DFT results

Calculations on tetragonal Ag1 Al3 Sb2 Te2 in P$\bar{4}$m2, no. 115 (element: Ag) with r²SCAN+rVV10, harmonic yield a min ω$_{opt}$(Γ) (r2SCAN, < 0 if imaginary) of 32 cm^-1, a highest q = 0 phonon frequency from the analytic part of the r2SCAN dynamical matrix of 348 cm^-1, a lowest phonon frequency at cell-doubling wave vectors from r2SCAN (negative values denote imaginary modes) of 22 cm^-1, a largest imaginary phonon frequency (r2SCAN, given as negative, 0 if none) of 0 cm^-1, a maximum phonon energy ħω_max (r²SCAN) of 350 cm^-1 and an average phonon frequency (r2SCAN) of 171 cm^-1.
Calculations on hexagonal Cl1 Hf1 K2 Te2 in P6$_{3}$/mmc, no. 194 with r²SCAN+rVV10 yield a density of 5.02 g cm⁻³, a decomposition energy ΔE$_{d}$ (compound minus competing phases) of 41 meV/atom, a cohesive energy of the solid of 3.92 eV atom⁻¹ and a total density of states (TDOS) at E$_{F}$ of 0.34 per eV per atom.
Calculations on hexagonal Hf2 O3 Zr1 in P$\bar{6}$2m, no. 189 (temperature: 300) with Boltzmann equation in the hybrid HSE06 yield a HSE06 lattice thermal conductivity κ$_{lat}$ at room temperature, averaged over x, y and z of 29.0 W/mK, a lattice contribution to the thermal conductivity at room temperature, minimized over direction (Boltzmann equation, HSE06 hybrid functional) of 27.98 W/mK, a HSE06 Boltzmann-transport lattice thermal conductivity anisotropy (highest/lowest direction) at room temperature of 1.11, an average phonon linewidth-to-frequency ratio at room temperature from the Boltzmann transport equation with HSE06 of 0.58 % and a HSE06 BTE fraction of phonon thermal conductivity arising from intermode tunneling at room temperature of 0.29 %.
With r2SCAN meta-GGA, we obtain for trigonal Au4 Bi2 Pd3 Te6 in P$\bar{3}$m1, no. 164 a heat of formation of -0.12 eV atom⁻¹.
With HSE06 hybrid DFT, we obtain for triclinic Al1 F12 O6 Rh1 Sc1 Ta3 in P$\bar{1}$, no. 2 a calculated E$_{g}$ of 2.82 eV.
Calculations on hexagonal Ca1 Ir6 Si4 in P$\bar{6}$m2, no. 187 with r2SCAN meta-GGA yield a density of 13.45 g cm⁻³, a decomposition energy ΔE$_{d}$ (compound minus competing phases) of 6 meV/atom, a cohesive energy of the solid of 6.59 eV atom⁻¹ and a total density of states (TDOS) at E$_{F}$ of 0.28 per eV per atom.
With strained cells' stresses (r²SCAN+rVV10), we obtain for monoclinic Pb1 S2 Sn1 in P2$_{1}$/c, no. 14 (temperature: 600, bands: hse06, carriers: electrons, doping: 19) a longitudinal (P-wave) modulus fed into AMSET of 63 GPa.
With r²SCAN+rVV10, we obtain for tetragonal Ag4 In3 S8 Tl1 in P$\bar{4}$m2, no. 115 a modulus of rigidity (G) of 13 GPa and a Young's modulus of elasticity of 37 GPa.